Simulation summary

crystal; symmetry; method; elastic stiffness C11 [GPa]; elastic stiffness C12 [GPa]; elastic stiffness C44 [GPa]
NbV2W; Fm-3m, #225; DFT-r2SCAN; 318; 168; 16.7